{"compound": "IGZO (InGaZnO4)", "space_group": "P2/m, no. 10", "system": "vacancy-lithium pair (V_In–Li_Zn), ordered cation arrangement, at the In site with 6 O nearest neighbours, mean distance 2.19 Å, net magnetization 2 μB in charge state 0 and 1 μB in charge state -1", "method": "r2SCAN", "remark": "the same atoms are lower as another defect; such energies were too low in their lab check", "vertical transition energy for radiative electron capture, initial charge state 0 [eV]": 0.95, "vertical photoionisation energy for hole release from charge state 0 [eV]": 0.84}
{"compound": "clean molybdenum (110) surface", "system": "reaction Mo(CO)6 → Mo(CO)5* + CO* at a full inhibitor layer of hexafluoroacetylacetone (enol) (bound by Hhfac → C5HO2F6* + ½ H2; 2.6 per nm²), 1.54 nm² surface unit cell, gas-phase pressure of 10 Pa", "method": "transition-state theory on optB88-vdW//r2SCAN+rVV10", "remark": "not checked against measurements; from a constrained structure, not a true saddle; the inhibitors move aside, over an unknown barrier; the top may be a constrained point on the way into the layer; with estimated vibrations", "log10 of the net turnover frequency in s⁻¹ at 150 °C, neglecting competing reactions": -43.4, "log10 of the net turnover frequency in s⁻¹ at 250 °C, neglecting competing reactions": -35.5, "log10 of the net turnover frequency in s⁻¹ at 350 °C, neglecting competing reactions": -30.0}
{"compound": "polar orthorhombic (Pca21) ZrO2 with Sn on 3.12% of the cation sites and uncompensated vacancies on 1.56% of the O sites", "system": "stress-free, one quasi-random Zr31SnO63 cell, uniform polarization reversal through the tetragonal structure", "method": "HSE06 on r2SCAN+rVV10 geometries", "theoretical VBM–CBM gap (at the transition state) [eV]": 3.81}
{"compound": "amorphous indium gallium zinc oxide with an atomic ratio of In:Ga:Zn = 1:3:6", "system": "Ga atom (bonded to 4 O at 1.82 to 1.87 Å), defect-free, melt-quenched sample 1", "method": "r2SCAN", "remark": "such values missed their lab check; a learned potential made the glass", "⁷¹Ga NMR quadrupolar coupling parameter C_Q [MHz]": 24.0, "quadrupolar asymmetry": 0.38}
{"compound": "amorphous indium gallium zinc oxide with an atomic ratio of In:Ga:Zn = 10:1:1", "system": "In atom (bonded to 5 O; 2.92 Å from the defect) at an O vacancy holding one H (charge +1; as H on metal; the missing O was bonded to 3 In; nearest metals In at 2.1 Å, In at 2.3 Å, In at 2.4 Å, In at 2.9 Å and Zn at 3.2 Å)", "method": "r2SCAN", "remark": "such values missed their lab check, which had only other elements; a learned potential made the glass", "¹¹⁵In C_Q [MHz]": -193, "quadrupolar asymmetry": 0.70}
{"compound": "gas-phase reaction Si(allyl)(NMe2)3 → Si(NMe2)3 + allyl", "method": "PBE0-D3(BJ)", "remark": "not checked against measurements", "bond dissociation enthalpy, ΔH_298 [kJ/mol]": 299.7, "entropy of reaction at 298 K and 1 bar [J/(mol K)]": 196}
{"compound": "gas-phase reaction HfCl(NH2)3 → Hf(NH2)3 + Cl", "method": "PBE0-D3(BJ)", "remark": "not checked against measurements", "bond dissociation enthalpy, ΔH_298 [kJ/mol]": 522.8, "entropy of reaction at 298 K and 1 bar [J/(mol K)]": 135}
{"compound": "Ir adatom on a free-standing 1T-HfS2 monolayer with a nearest-neighbour S divacancy across the layer, one vacancy in the top and one in the bottom face", "method": "RPBE on r2SCAN+rVV10 geometries", "remark": "the same calculation in r2SCAN+rVV10 missed its lab check", "adsorption energy at the most stable site, relative to the isolated atom (positive = bound) [eV]": 7.27, "saddle-point energy for passing through, measured from the free-atom limit [eV]": -5.14, "ΔE_min (ref. adatom on pristine sheet) [eV]": -3.14, "ETS for penetration vs. adatom on the pristine sheet [eV]": -1.01}
{"compound": "a-SiC:H with 42 at.% H (modeled as Si40C44H60)", "system": "reaction Si-CH3 + H2 → Si-H + CH4 of one molecule with one Si-CH3 bond, at one 1.89 Å bond picked for a low transition state, with the attacked Si bonded to 3 C and 1 Si, and the leaving C to 3 H and 1 Si at angles of 107°, 107° and 119° to the bond", "method": "r2SCAN+rVV10", "remark": "barely checked against measurements; the glass is a bond-switching model; other bonds change too; probably about 0.2 eV too low, to judge by coupled cluster on molecules", "relative TS energy ΔETS (w.r.t. the gas-phase reactant and guest-free glass) [eV]": 2.62, "activation energy relative to the molecule's lowest-energy state next to the bond [eV]": 2.30}
{"compound": "pentatitanium trisilicide (Ti5Si3)", "space_group": "P63/mcm, no. 193", "system": "cobalt diffusion by exchange with a vacancy, substitutional on the Ti site, paired with V_Ti", "method": "optB86b-vdW on r2SCAN geometries", "remark": "not checked against measurements; activation energies built on it missed their lab check", "migration barrier Em (∥ [001]) [eV]": 2.52, "upper bound on the barrier to 3D long-range migration, Em [eV]": 3.33, "peak energy of the highest impurity–vacancy exchange step, measured from the most strongly bound impurity–vacancy pair [eV]": 2.29}
{"compound": "isolated slab with 6 metal-atom layers built from bulk ferroelectric Pca21 ZrO2 in the (100) orientation", "system": "P ∥ c, 2 HF(ads) per face, 26 Å² cell", "method": "r2SCAN+rVV10", "remark": "not checked against measurements", "eff. coordination no., cation layer 1 from the surface, avg. of both faces": 6.7, "eff. coordination no., cation layer 2 from the surface, avg. of both faces": 6.8, "eff. coordination no., cation layer 3 from the surface, avg. of both faces": 6.8}
{"compound": "SiI3OH adsorbed on Mo/Si-terminated tetragonal MoSi2(110)", "method": "rev-vdW-DF2", "minimum Si-Si bond length between adsorbate and surface [Å]": 2.57, "smallest bond length between I of the adsorbate and Mo of the surface [Å]": 2.83, "O–H bond length in the adsorbate [Å]": 0.97, "O–Si bond length in the adsorbate [Å]": 1.67, "longest Si-I bond length in the adsorbate [Å]": 2.76}